Simulation summary

MACE-MPA-0 (machine-learned potential) gives Ca2Zn5O7 [No. 160] a formation energy of -1.88 eV per atom.

MACE-MPA-0 (machine-learned potential) gives CrPI [No. 187] (remark: doubtful: it includes the strain energy of another functional's geometry) a formation energy of -0.06 eV per atom.

PBE predicts that ZrSn3Te8 [R-3m] (remark: doubtful: it includes the strain energy of another functional's geometry) has a formation energy of -0.23 eV per atom.

PBEsol predicts that LaSnAlTiO6 [No. 216] has a formation energy of -2.88 eV per atom.

MACE-MPA-0+D3(BJ) (machine-learned potential) gives In5Ga3Se8 [No. 156] a formation energy of -0.52 eV per atom.

r2SCAN gives CsTlHBr [No. 99] (remark: doubtful: it includes the strain energy of another functional's geometry) a formation energy of -0.74 eV per atom.

r2SCAN gives In7P5As2 [No. 5] (ordered C2 structure with 52% unlike-atom pairs) a formation energy of -0.38 eV per atom.

TPSS predicts that HfMoSi [Pnma] (remark: doubtful: it includes the strain energy of another functional's geometry) has a formation energy of -0.74 eV per atom.